Relaxed structures from a DFT study of these cases:
- a Ge dangling bond (backed by two Ge and one Si) with added F near the interface of SiO2 on relaxed Si0.25Ge0.75(001)
- a Ge dangling bond (backed by two Ge and one Si) near the interface of SiO2 on relaxed Si0.25Ge0.75(001)

They can include metastable forms and reference structures, such as a clean host or a free molecule. Learned potentials proposed many of the starting structures, and made any amorphous part.

A periodic cell (FGe70H3O72Si66), relaxed in r2SCAN:
212
Lattice="11.2212 0 0 0 11.2212 0 0.0683 0.5976 30.4881" pbc="T T T"
O 10.545 5.566 0.042
Si 4.968 10.615 0.009
O 11.107 0.369 0.323
Ge 6.617 1.152 0.51
Si 6.702 6.312 0.498
Ge 1.576 7.354 0.464
O 6.308 7.89 0.515
O 3.499 11.147 0.503
Si 4.778 4.793 0.624
Si 0.939 1.525 0.828
Si 10.059 10.416 0.798
Si 9.623 4.492 0.856
Si 5.545 8.852 1.623
Ge 2.913 5.819 1.834
Si 2.7 0.417 1.876
Ge 5.642 2.959 1.912
Ge 0.073 8.695 1.937
Ge 8.334 0.245 2.019
Ge 11.035 3.086 2.116
Ge 8.265 5.812 2.211
Ge 4.24 7.389 3.201
Ge 4.132 1.669 3.341
Ge 1.435 4.458 3.33
Ge 6.976 9.924 3.302
Ge 1.527 10.065 3.334
Ge 9.807 7.317 3.368
Ge 9.678 1.654 3.511
Ge 6.982 4.277 3.53
Ge 5.557 0.171 4.703
Ge 11.209 0.188 4.748
Ge 5.531 5.842 4.72
Ge 11.208 5.847 4.749
Si 2.868 8.667 4.741
Si 2.795 3.066 4.764
Si 8.414 8.665 4.774
Si 8.394 3.019 4.955
Ge 1.407 1.636 6.13
Si 4.152 4.445 6.141
Ge 7.027 7.219 6.116
Ge 1.431 7.27 6.116
Si 4.202 10.021 6.143
Si 9.803 10.017 6.145
Ge 6.97 1.568 6.184
Si 9.83 4.431 6.183
Ge 2.817 0.196 7.54
Ge 5.559 3.032 7.538
Ge 5.605 8.638 7.527
Ge 11.206 8.642 7.546
Ge 8.429 0.174 7.562
Ge 11.219 3.027 7.558
Ge 2.788 5.821 7.551
Ge 8.427 5.812 7.558
Ge 4.182 1.625 8.995
Ge 9.817 1.609 8.983
Ge 1.415 4.396 8.995
Ge 7.028 4.379 8.979
Ge 4.199 7.236 8.966
Ge 9.804 7.234 8.996
Ge 1.423 10.008 8.991
Ge 7.028 9.994 8.988
Si 2.821 3.029 10.393
Si 8.446 3.001 10.375
Ge 5.585 5.789 10.371
Ge 11.191 5.773 10.397
Si 2.831 8.619 10.384
Si 8.41 8.624 10.387
Ge 5.614 11.416 10.395
Ge 11.222 11.408 10.409
Si 9.789 9.988 11.738
Ge 1.447 1.636 11.793
Ge 7.066 1.625 11.789
Si 4.196 4.394 11.766
Si 9.803 4.351 11.773
Ge 1.435 7.182 11.756
Ge 7.011 7.208 11.764
Si 4.219 9.99 11.75
Ge 8.403 5.742 13.139
Ge 11.166 8.568 13.088
Ge 11.227 3.028 13.216
Ge 5.639 3.076 13.164
Ge 2.811 5.736 13.208
Ge 5.569 8.593 13.184
Ge 2.891 11.41 13.151
Ge 8.469 11.385 13.187
Ge 1.384 9.976 14.422
Ge 9.825 7.096 14.545
Ge 4.331 1.619 14.586
Ge 9.838 1.613 14.64
Ge 4.138 7.197 14.643
Ge 7.075 9.926 14.579
Ge 1.441 4.349 14.733
Ge 6.991 4.473 14.69
Si 8.499 8.524 15.929
Si 2.657 8.606 15.917
Si 8.423 3.028 15.994
Ge 0.081 11.359 15.967
Ge 5.754 11.372 16.001
Si 2.877 2.877 16.064
Ge 11.228 5.821 16.132
Ge 5.563 5.927 16.162
Ge 3.77 10.372 17.041
Si 10.307 9.505 17.095
Si 2.041 0.862 17.156
Si 7.229 1.54 17.347
Si 0.831 7.832 17.25
Si 4.276 4.288 17.403
Ge 9.901 4.211 17.5
Si 7.076 7.38 17.455
H 10.931 3.166 17.959
O 8.446 0.894 18.284
O 7.75 6.268 18.427
O 3.323 5.06 18.542
O 6.527 8.552 18.485
H 3.984 10.004 18.506
Si 5.565 2.648 18.557
O 9.886 9.905 18.641
O 1.875 0.798 18.819
O 1.022 7.7 18.899
O 4.377 1.601 19.007
Si 8.893 5.489 19.266
Si 9.039 11.071 19.375
O 0.917 5.218 19.68
Si 2.946 1.573 19.762
Si 2.402 4.612 19.8
O 9.961 6.593 19.815
O 2.292 3.029 19.901
O 6.266 3.145 19.93
Si 0.346 6.705 19.984
Si 6.696 9.16 19.98
O 7.737 10.391 20.066
O 10.043 0.578 20.442
O 5.25 9.681 20.523
O 8.177 4.801 20.561
Si 6.728 4.226 21.018
O 5.609 5.392 21.047
O 7.204 8.01 21.024
O 3.214 0.978 21.227
O 3.003 5.112 21.203
O 4.021 7.484 21.281
O 0.717 7.183 21.479
Si 4.262 5.951 21.725
Si 4.464 8.963 21.755
Si 10.609 11.42 21.925
O 10.09 9.907 22.143
O 3.159 9.784 22.206
O 0.992 11.411 22.23
O 6.806 3.443 22.419
Si 2.605 11.3 22.416
Si 6.988 7.974 22.634
O 5.581 8.753 22.943
O 9.921 1.198 22.982
Si 0.565 6.905 23.061
O 6.952 6.448 23.158
O 11.079 5.481 23.343
O 4.284 5.801 23.336
O 8.196 8.66 23.419
Si 9.72 9.132 23.502
O 10.813 7.989 23.74
O 1.992 6.977 23.802
O 3.186 0.542 23.86
Si 6.593 3.003 23.957
O 5.225 2.186 24.202
O 9.82 3.459 24.205
O 7.748 1.943 24.348
Si 9.359 1.937 24.297
Si 3.248 6.25 24.5
Si 10.176 4.963 24.579
Si 7.239 5.898 24.662
O 6.655 4.388 24.82
O 8.845 5.849 24.825
O 9.768 10.101 24.758
Si 4.109 1.295 24.97
O 2.796 4.932 25.305
O 3.967 7.296 25.495
O 9.908 1.263 25.666
O 3.131 2.345 25.709
O 6.581 6.96 25.708
O 11.031 4.993 25.943
Si 10.294 10.948 25.99
O 4.762 11.536 26.114
O 0.679 10.804 26.165
Si 3.206 3.803 26.375
Si 5.241 7.512 26.472
O 5.248 9.07 26.93
O 4.67 4.093 26.991
O 9.595 10.36 27.33
Si 4.528 10.473 27.353
Si 10.752 4.96 27.524
O 2.919 10.32 27.458
O 2.213 3.827 27.628
Si 1.467 10.978 27.578
O 9.216 5.388 27.824
O 5.098 6.582 27.791
O 1.451 1.325 27.932
O 10.989 3.469 28.141
Si 5.258 5.012 28.175
O 0.523 6.065 28.191
O 6.798 4.522 28.314
Si 1.24 2.835 28.429
Si 10.264 9.759 28.674
O 0.615 10.186 28.707
O 10.265 8.147 28.781
O 5.041 10.929 28.853
Si 8.094 5.221 28.967
Si 0.106 7.068 29.394
O 4.491 4.827 29.591
O 7.57 6.645 29.566
H 7.319 2.239 29.7
O 9.468 10.393 29.922
O 1.588 2.896 29.997
O 8.733 4.364 30.203
F 2.921 9.015 30.322

A periodic cell (FGe70H3O72Si66), relaxed in r2SCAN:
212
Lattice="11.2212 0 0 0 11.2212 0 0.0683 0.5976 30.4881" pbc="T T T"
O 10.646 5.571 0.121
O 11.113 0.219 0.403
Ge 6.677 1.145 0.519
Ge 1.633 7.332 0.511
O 5.472 9.263 0.515
Si 0.761 1.573 0.561
O 2.312 1.157 0.747
Si 4.843 4.785 0.74
Si 6.715 6.352 0.745
Si 9.686 4.474 0.86
Si 10.049 10.291 0.868
Si 3.193 0.109 1.658
Si 5.933 8.321 1.773
Ge 2.957 5.772 1.891
Ge 5.73 2.913 1.959
Ge 0.114 8.604 1.996
Ge 8.338 0.148 2.06
Ge 11.065 3 2.124
Ge 8.362 5.708 2.309
Ge 1.686 10.02 3.225
Ge 4.271 1.502 3.324
Ge 1.504 4.344 3.331
Ge 4.331 7.233 3.311
Ge 9.905 7.209 3.446
Ge 7.092 9.768 3.376
Ge 9.737 1.552 3.526
Ge 7.072 4.168 3.599
Ge 0.11 0.098 4.707
Si 2.889 2.924 4.728
Si 2.948 8.614 4.735
Ge 5.657 11.264 4.741
Ge 0.084 5.727 4.789
Ge 5.615 5.709 4.8
Si 8.535 8.562 4.852
Si 8.483 2.907 5.003
Ge 1.479 1.556 6.127
Ge 1.515 7.198 6.117
Ge 7.053 1.459 6.219
Si 4.216 4.31 6.158
Si 9.902 4.344 6.22
Ge 7.097 7.134 6.162
Si 4.264 9.94 6.173
Si 9.925 9.948 6.161
Ge 2.864 5.737 7.548
Ge 0.074 2.946 7.575
Ge 5.626 2.929 7.564
Ge 8.495 5.732 7.592
Ge 0.073 8.562 7.566
Ge 5.666 8.56 7.555
Ge 2.879 11.348 7.556
Ge 8.527 11.312 7.586
Ge 9.884 1.547 9.008
Ge 4.234 1.554 9.02
Ge 1.474 4.34 9.004
Ge 7.081 4.306 8.997
Ge 4.254 7.16 8.981
Ge 9.864 7.175 9.011
Ge 1.486 9.946 9.012
Ge 7.093 9.929 8.999
Si 8.502 2.944 10.392
Si 2.873 2.977 10.405
Ge 0.025 5.718 10.407
Ge 5.64 5.726 10.388
Si 2.888 8.556 10.397
Si 8.465 8.568 10.402
Ge 0.058 11.349 10.431
Ge 5.673 11.354 10.407
Ge 1.489 1.597 11.806
Ge 7.11 1.58 11.799
Si 4.235 4.348 11.78
Si 9.846 4.312 11.786
Ge 1.474 7.138 11.766
Ge 7.055 7.164 11.774
Si 4.267 9.942 11.759
Si 9.829 9.945 11.755
Ge 11.204 8.528 13.099
Ge 0.042 2.994 13.228
Ge 5.68 3.037 13.171
Ge 2.843 5.699 13.216
Ge 8.445 5.711 13.152
Ge 5.612 8.556 13.194
Ge 2.934 11.374 13.154
Ge 8.507 11.353 13.201
Ge 1.408 9.959 14.42
Ge 4.358 1.596 14.59
Ge 9.85 7.079 14.564
Ge 4.154 7.179 14.638
Ge 7.099 9.909 14.59
Ge 9.856 1.601 14.653
Ge 1.46 4.331 14.745
Ge 7.014 4.453 14.691
Si 8.524 8.521 15.942
Si 2.678 8.596 15.915
Si 8.437 3.022 16.006
Ge 0.105 11.348 15.963
Ge 5.767 11.353 16.009
Si 2.903 2.865 16.061
Ge 5.575 5.913 16.149
Ge 11.248 5.809 16.153
Ge 3.777 10.365 17.044
Si 10.318 9.523 17.12
Si 2.057 0.861 17.152
Si 0.843 7.844 17.241
Si 7.212 1.55 17.347
Si 4.27 4.304 17.405
Si 7.061 7.391 17.43
Ge 9.894 4.22 17.526
H 10.91 3.176 18.016
O 8.422 0.913 18.294
O 7.72 6.288 18.421
O 6.482 8.572 18.435
O 3.283 5.1 18.499
H 3.974 10.003 18.51
Si 5.56 2.677 18.567
O 9.909 9.962 18.663
O 1.879 0.817 18.814
O 1.038 7.738 18.889
O 4.375 1.64 19.05
Si 8.873 5.538 19.267
Si 9.012 11.098 19.391
O 0.87 5.265 19.658
Si 2.922 1.623 19.76
Si 2.359 4.662 19.761
O 9.938 6.665 19.776
O 2.257 3.078 19.854
O 6.314 3.175 19.914
Si 6.634 9.18 19.933
Si 0.322 6.762 19.963
O 7.706 10.382 20.041
O 9.959 0.65 20.483
O 5.186 9.719 20.462
O 8.149 4.896 20.582
Si 6.708 4.278 21.01
O 5.527 5.383 21.035
O 7.097 8.012 20.977
O 3.147 1.061 21.244
O 2.939 5.179 21.165
O 4.003 7.529 21.319
O 0.68 7.275 21.449
Si 4.202 5.981 21.731
Si 4.414 9.037 21.727
Si 10.532 11.527 21.973
O 3.1 9.851 22.169
O 9.968 10.036 22.206
O 0.921 11.466 22.234
O 6.819 3.512 22.417
Si 2.534 11.359 22.411
Si 6.888 8.01 22.586
O 5.55 8.9 22.906
O 9.905 1.338 23.046
Si 0.47 6.975 23.02
O 6.709 6.508 23.135
O 10.863 5.593 23.19
O 4.159 5.798 23.339
O 8.168 8.558 23.346
Si 9.625 9.172 23.51
O 10.798 8.109 23.729
O 1.871 6.943 23.801
O 3.102 0.594 23.861
Si 6.534 3.077 23.943
O 5.238 2.131 24.092
Si 9.386 2.05 24.403
O 7.782 2.185 24.43
O 10.031 3.515 24.465
Si 10.072 5.112 24.516
Si 3.156 6.294 24.512
Si 7.019 5.941 24.626
O 8.616 5.773 24.69
O 6.373 4.459 24.798
O 9.497 10.08 24.808
Si 4.088 1.345 24.916
O 2.765 5.022 25.412
O 3.87 7.407 25.445
O 9.811 1.226 25.731
O 3.184 2.449 25.663
O 6.455 7.023 25.708
O 10.897 5.614 25.811
Si 10.13 10.891 26.013
O 0.517 10.676 26.095
O 4.734 11.594 26.06
Si 3.203 3.857 26.432
Si 5.116 7.604 26.466
O 5.13 9.156 26.956
O 4.636 4.144 27.112
Si 4.421 10.586 27.316
Si 10.65 5.237 27.353
O 9.494 10.309 27.389
O 2.81 10.452 27.355
O 10.807 3.624 27.503
Si 1.321 11.012 27.468
O 2.165 3.783 27.644
O 1.167 1.378 27.702
O 9.172 5.696 27.844
O 4.951 6.679 27.787
Si 0.908 2.909 28.113
Si 5.227 5.141 28.229
O 0.543 6.046 28.217
O 6.8 4.77 28.33
Si 10.241 9.733 28.706
O 0.564 10.25 28.681
O 10.337 8.128 28.824
O 4.85 11.151 28.803
Si 8.083 5.464 29.016
Si 0.18 7.051 29.437
H 7.423 2.275 29.746
O 0.758 3.042 29.699
O 4.538 4.936 29.678
O 7.548 6.838 29.736
O 9.443 10.299 29.985
O 8.765 4.496 30.15
F 2.865 9.132 30.403
Si 5.013 11.296 30.458
